Simulation summary

hybrid DFT (HSE06) predicts that Nb₂WGe₆ (space group C222) has a calculated bandgap of 0.00 eV. DFT-PBEsol predicts that a Sb_Te center in a sheet of Li₂TeI₆ (site fraction 1/7) has an E_vac − E_VBM of 6.08 eV. SCAN+rVV10 gives the (110) surface plane of K₂NbCl₂Br₄ (space group C2/m) (11.7 Å thick film) a work function Φ of 4.34 eV. DFT (r2SCAN) predicts that the (0001) surface plane of Pt₇Au₂ (space group P-31m) (6.9 Å thick film) has a work function Φ of 5.83 eV. DFT (r2SCAN) gives the (11-20) surface plane of thallium hexafluorogermanate (space group P-3m1) (8.7 Å thick film) a mean nearest-neighbour distance of 2.020 Å, a z_max − z_min of the slab's atomic positions of 8.294 Å and a shortest interatomic distance d_min of 1.770 Å. MACE-MPA-0 (machine-learned potential) gives a neutral V_Cu center in Cu₂MnGaSe₄ (space group I-42m) (32-site supercell, all Δμ = 0 relative to the elemental phases) a ΔEf of 0.82 eV. DFT-PBEsol predicts that Y2FeC2 (space group C2/m) has a bulk modulus B of 117 GPa. hybrid DFT (HSE06) predicts that a neutral Al vacancy (11-fold site) in NbCoAl5 (space group P4/mmm) (28-atom cell) has a DOS within ~0.4 eV of EF of 0.323 states/eV per atom. WC predicts that the (001) surface plane of V₃Ru (space group Cmcm) (4.2 Å thick film) has a work function Φ of 4.26 eV. DFT (r2SCAN) gives CuAgZn₄Al₂Se₈ (space group Cm) a conduction-band effective mass of 0.14 m0. rVV10 gives a Cl_S center in In₄Se₃S (space group P6₃mc) (site fraction 1/6) a calculated HOMO-LUMO gap of 0.000 eV. hybrid DFT (HSE06) predicts that a (001) film of ScPdIn2 (about 11 Å thick (on the ordered crystal's own axes)) has a DOS within ~0.2 eV of EF of 0.434 states/eV per atom.